e + GeHBr2 → H + GeBr2+ + 2e (dissociative ionization, gas phase) / CCSD(T)//ωB97X-D3(BJ) (remark: not checked against measurements) / thermochemical threshold energy at 0 K: 11.02 eV
gas-phase DEA channel CH3CF=CH2 + e⁻ → CH2CFCH2⁻ + H, parent molecule: 2-fluoropropene / B2GP-PLYP-D3(BJ)//ωB97X-D3(BJ) (remark: not checked against measurements) / thermochemical threshold energy at 0 K: 2.87 eV
gas-phase ion-pair formation e⁻ + InCl2(NMe2) → InCl(NMe2)⁺ (as loosely held pieces) + Cl⁻ + e⁻ / PBE0-D3(BJ)//ωB97X-D3(BJ) (remark: not checked against measurements) / thermochemical threshold energy at 0 K: 5.52 eV
gas-phase dissociative electron attachment e⁻ + SeH(NEtMe) → SeH + NEtMe⁻ / CCSD(T)//ωB97X-D3(BJ) (remark: not checked against measurements) / thermochemical threshold energy at 0 K: 1.41 eV